Calculated properties

At the HSE06 hybrid DFT level, Ti6WIr5 in Cmmm, no. 65 shows an E_f of -0.9 eV atom⁻¹.
According to PET-MAD-S 1.6 (machine-learned potential), Ag2ScInS4 in P2221, no. 17 (2/2 superlattice) has a bulk modulus B of 54 GPa.